gaseous Si(CF3)3, name: tris(trifluoromethyl)silicon / ωB97M-V without VV10//ωB97X-D3(BJ) (remark: not checked against measurements) / electronic contribution to the mean static polarizability: 11.0 Å3
gas-phase dissociative ionization e⁻ + SiH2(OMe2) → SiH2⁺ + Me2O + 2 e⁻ / PBE0-D3(BJ)//ωB97X-D3(BJ) (remark: not checked against measurements) / reaction threshold energy from thermochemistry at 0 K: 9.80 eV
SiF(SH)⁺ → SiF⁺ + SH (gas phase) / ωB97M-V//ωB97X-D3(BJ) (remark: not checked against measurements) / 0 K dissociation energy: 1.55 eV
amorphous indium gallium zinc oxide with an atomic ratio of In:Ga:Zn = 2:1:3, In atom (neighbours O at 2.15, 2.17, 2.20 and 2.23 Å; nearest metal Zn at 3.13 Å; 2.0 Å from the defect) with the most spin in its sphere at an O vacancy holding one H (charge 0; as H on metal; the missing O was bonded to 2 In and 2 Zn; nearest metals Zn at 1.9 Å, In at 2.0 Å, Zn at 2.0 Å, In at 2.5 Å and In at 3.5 Å) / LAK on r²SCAN geometries (remark: not checked against measurements; a learned potential made the glass; it may ionize in a larger cell; the isotropic part lacks core polarization; this form is never the stable one in HSE06) / isotropic hyperfine constant A_iso of ¹¹⁵In: 5365 MHz / smallest-magnitude principal value of the ¹¹⁵In hyperfine tensor: 5286 MHz / ¹¹⁵In HFCC (intermediate-magnitude principal component): 5293 MHz / principal value of A(¹¹⁵In) with the largest magnitude: 5515 MHz
CH3CH(CH3)CH3 adsorbed on the Hf/N-terminated HfN(100) surface / RPBE//rev-vdW-DF2 (remark: the same calculation in rev-vdW-DF2 missed its lab check; the program warned about an electronic state) / adsorption energy (negative values indicate binding): 0.31 eV / formation energy w.r.t. CH4(g) + H2(g): 2.68 eV
gas-phase dissociation MoO(NMe2) → MoO + NMe2 / r²SCAN-D4//ωB97X-D3(BJ) (remark: not checked against measurements) / bond dissociation energy D_0: 3.50 eV
amorphous InGaZnO4 (cooled at 3 K/ps), O atom (bonded to 1 In, 1 Ga and 1 Zn; 2.74 Å from the defect) at an O vacancy (charge 0; the missing O was bonded to 2 Ga and 1 Zn; nearest metals Ga at 1.4 Å, Zn at 1.4 Å, Ga at 2.1 Å, Zn at 3.5 Å and Zn at 3.6 Å) / HSE06 on r²SCAN geometries (remark: such values missed their lab check; a learned potential made the glass) / nuclear quadrupole coupling constant C_Q of ¹⁷O: 5.61 MHz
P42/nmc-phase HfO2 whose cation sites are 9.38% Be and whose O sites are 4.69% vacant, the vacancies compensating the dopant, fully relaxed, single Hf29Be3O61 SQS / r²SCAN+rVV10 (remark: the tetragonal cell is distorted, and is tetragonal only on average) / effective coordination number of Be: 3.5 / mean interatomic distance from Be to its bonded neighbors: 1.605 Å / effective coordination number of Hf: 6.4 / mean interatomic distance from Hf to its bonded neighbors: 2.121 Å / effective coordination number of O: 3.0 / mean interatomic distance from O to its bonded neighbors: 2.053 Å